Calculations on the recoil ejection of TiO from the surface of initially adsorbate-free TiN(100) slab with O added at an areal density of 2.8 nm⁻² (whole TiO group kicked along the outward surface normal, 5 Ti–N bonds to the surface, group's Ti atom 1.65 Å below the topmost atom, 0.71 nm² cell, 0 K) with r2SCAN molecular dynamics (remark: not checked against measurements) yield an outward kinetic energy left to the TiO once it has escaped (estimated after a recoil of 7.482 eV) of 0.03 eV, an outward kinetic energy left to the TiO once it has escaped (estimated after a recoil of 7.894 eV) of 0.38 eV and an outward kinetic energy left to the TiO once it has escaped (estimated after a recoil of 10.69 eV) of 3.11 eV.